Simulation summary

Compound  Space group  System  Theory  Remark  Result  experimental value
hexagonal Al3CuIrNiZr3  P-6  -  TPSS  -  volume 16.5 Å³ per atom  -
tetragonal BeGaAlTe4 (beryllium gallium aluminum telluride)  I-4  -0.8% biaxial strain in the (001) plane  HISS+SOC  without LO-TO splitting  highest zone-center phonon 469 cm⁻¹  -
orthorhombic BaAg2AlS4 (barium silver aluminum sulfide)  I222  -  DFT (PBEsol)  -  lowest optical phonon at the zone centre (negative if imaginary) 46.71 cm⁻¹  -
tetragonal Ag2ScGe (silver scandium germanide)  P4/mmm  -  DFT (r2SCAN)  -  formation energy -0.28 eV per atom  -
cubic Pd  Fm-3m  -  vdW-DF3-opt1  -  calculated band gap 0.00 eV  band gap = 0 eV (a metal, no gap)
A15 Nb3Rh  -  -  DFT (PBEsol)  -  lowest optical phonon at the zone centre (negative if imaginary) 107.8 cm⁻¹  -
tetragonal ordered ZnSe0.125Te0.875  P-42m  -  PET-MAD-S 1.6 (machine-learned potential)  -  shear modulus (Hill average) 24.28 GPa; Young's modulus (Hill average) 62.41 GPa; elastic constant C11 69.60 GPa; elastic constant C12 37.56 GPa; elastic constant C13 38.21 GPa; elastic constant C33 68.76 GPa  -
Sn4GeTe5  I4  -  DFT (r2SCAN)  -  formation energy -0.21 eV per atom  -